Simulation summary

Si substituting for Ga (site 3 of 3) in InGaP2 (P-4m2) (1 in 8) was studied in LDA (remark: doubtful), where its net μ$_{spin}$ per cell equals 0.000 Bohr magnetons and its maximum site-projected spin moment equals 0.000 Bohr magnetons. A substitutional tantalum impurity at the hafnium site (next to 6 Fe, 6 Hf and 2 Rh) in RhFe$_{5}$Hf$_{6}$ (C2/m, No. 12) (substitution level 1/12) was studied in GGA-PBEsol, where its a-axis length equals 7.647 angstrom, its lattice parameter b equals 13.20 angstrom, its c equals 4.414 angstrom, its doped-site bond distance d$_{avg}$, averaged over the 14 nearest neighbours equals 2.858 angstrom and its lattice volume change on a per-atom basis equals -0.537 %. a (100)-oriented KIO$_{2}$F$_{2}$ surface (Pca2$_{1}$, No. 29) (film thickness 12.4 Å) was studied in r²SCAN+D4, where its computed E$_{g}$^dir equals 4.645 eV. Within r²SCAN0, CuLi$_{6}$B$_{4}$O$_{10}$ (P1, No. 1) is found to have a computed energy separation between the highest filled and lowest empty states of 5.749 eV and a maximum site-projected spin moment of 0.761 Bohr magnetons. FeCsCl$_{4}$ (Pnma, No. 62) was studied in GGA-PBEsol, where its maximum site-projected spin moment equals 3.677 Bohr magnetons. Within HSE06, a (110)-oriented La$_{5}$NS$_{4}$ surface (I4/mmm, No. 139) (film thickness 11.5 Å) is found to have an electronic DOS in a window of about ±0.2 eV centered on the Fermi energy of 0.366 states/eV per atom. Within HSE06, a (110)-oriented Rh$_{2}$MnTi surface (P4/mmm, No. 123) (film thickness 4.3 Å) is found to have a computed band-gap energy of 0.00 eV. Within r²SCAN, a (100)-oriented Ni$_{2}$Pt$_{3}$Co$_{3}$ surface (Immm, No. 71) (film thickness 3.6 Å) is found to have a magnetization M of 1.20 Bohr magnetons per atom. Within HISS, Nb$_{2}$Ta$_{2}$As$_{7}$P (P1, No. 1) is found to have a mean atomic volume of 17.4 Å^3/atom. A substitutional manganese impurity at the copper site (site 3 of 3) in AlCu$_{4}$Ca$_{2}$Ge$_{3}$ (C222, No. 21) (substitution level 1/12) was studied in HSEsol (remark: doubtful), where its net μ$_{spin}$ per cell equals 4.059 Bohr magnetons. Within HSE06, a substitutional indium impurity at the palladium site (site 1 of 3) in AgPd$_{4}$Ca$_{2}$Sb$_{3}$ (P$\bar{4}$m2, No. 115) (x_In = 25%) is found to have an electronic DOS in a window of about ±0.4 eV centered on the Fermi energy of 0.251 states/eV per atom. delta-Cr was studied in optB86b-vdW, where its electronic DOS in a window of about ±0.2 eV centered on the Fermi energy equals 0.676 states/eV per atom.